SrCaMg2Hg4Al4 in C2/m, monoclinic by PBEsol → volume 22.1 Å³/atom
HgSbP in P3m1, trigonal by EV93 → density of states within about 0.2 eV of the Fermi level 0.294 states/eV per atom, mean Fermi velocity 9.209 10⁵ m/s
iridium monosilicide in P2_1/c, monoclinic, (1 0 0) surface plane, 16.8-Å-thick slab by PBEsol → density of states within about 0.2 eV of the Fermi level 0.344 states/eV per atom
sodium hexatitanate in P-1, triclinic, Ta-on-Ti substitution (Ta_Ti) (site 2 of 3), sublattice concentration 1/12 by OFR2 → net spin moment of the cell 1 μB, largest spin moment on one atom 0.193 μB
Ta3Mo3C4 in P4mm, tetragonal, (1 1 0) surface plane, 4.4-Å-thick slab by SG4 → density of states within about 0.2 eV of the Fermi level 0.390 states/eV per atom
cinnabar mercury telluride, As-on-Hg substitution (As_Hg), sublattice concentration 1/12 by r2SCAN → calculated gap between filled and empty levels 0.000 eV
Sr5Ge2Si in I4/mcm, tetragonal, neutral vacant Ge site (Va_Ge), 32-atom host supercell, chemical potentials taken from the elemental phases by r2SCAN → formation energy 2.04 eV
YPd2Au8 in C2/m, monoclinic, (1 0 0) surface plane, 7.2-Å-thick slab by r2SCAN → surface energy 1.20 J/m2
Sc3Ru2Co in C2/m, monoclinic, Fe-on-Ru substitution (Fe_Ru), sublattice concentration 1/8 by HSE06 → spin polarisation near the Fermi level -24.19 %, largest spin moment on one atom 3.319 μB
Fe3N2 in Pnma, orthorhombic, (0 0 1) surface plane, 5.5-Å-thick slab by r2SCAN → magnetic moment 1.71 μB/atom
sodium hexachlorozirconate in R-3, rhombohedral, 2D sheet, 2 monolayers by LDA → ionization potential 8.27 eV
Cs2Ga2As2O in C2/m, (110) surface, 11.4 Å film by HSE06 → electron affinity 1.37 eV
magnesium metasilicate ilmenite, Ru-on-Si substitution (Ru_Si), sublattice concentration 1/14 by MACE-MPA-0 (machine-learned potential) → substitution energy 6.03 eV
ordered BaSe1.5S0.5 in P1, triclinic, neutral vacant Ba site (Va_Ba) (site 2 of 2), 36-atom host supercell, chemical potentials taken from the elemental phases by PBEsol → formation energy 6.09 eV
BaRh2F12 in P-1, triclinic, neutral vacant F site (Va_F) (site 5 of 6), 30 atoms per supercell by HSE06+D3(BJ) (remark: doubtful) → calculated widest gap near the Fermi level 1.390 eV
Nb2O5 in Pmmn by r2SCAN+D3(BJ) → electron effective mass 0.67 m_e [observed: Nb2O5 (phase not stated): electron mass 3 m_e (density-of-states)]